DFT results

r²SCAN predicts that a nanosheet of ScInNb2S4Se4 (remark: doubtful: the gap is so narrow that the bands may be crossed or inverted) has a calculated smallest direct gap of 0.031 eV. HSE03 predicts that a sheet of Bi2InSbTe6 has a calculated smallest direct gap of 1.132 eV. HSE06@PBE predicts that Sn2ZnO3 in C2/m has a calculated smallest direct gap of 2.404 eV. GW (G0W0@PBE) gives MgZn3S2Se2 in P3m1, No. 156 (at 4 GPa) a calculated smallest direct gap of 3.166 eV.